DFT results

Crystal & System & Functional & Remark & Lower limit of log10 of the uptake rate on Cu(111) over that on SiO2 (150 °C) & Lower limit of log10 of the uptake rate on Cu(111) over that on SiO2 (250 °C) & Upper limit of log10 of the uptake rate on Cu(111) over that on SiO2 (150 °C) & Upper limit of log10 of the uptake rate on Cu(111) over that on SiO2 (250 °C) \\
\hline
bare Cu(111) vs. a-SiO$_{2}$ (4.1 OH/nm²) & initial uptake of dichlorobis(cyclopentadienyl)hafnium after the inhibitor bis(dimethylamino)dimethylsilane (100 Pa; a layer with a one-molecule gap in each cell wherever it stays), precursor at 10 Pa & transition-state theory on rev-vdW-DF2//r2SCAN+rVV10 (no better than guessing on published processes) & this method missed its lab check on sticking probabilities; first steps on ideal surfaces, not a film's selectivity; one patch of a glass that a learned potential made; the limits are for a further step that takes 1 s or no time; the reference surface relaxed to a lower form; the slab has a lower form; this approach missed its lab check on selectivity; uptake on Cu(111) may be too high; uptake on SiO2 may be too high & 1.9 & 0.3 & 8.9 & 7.3 \\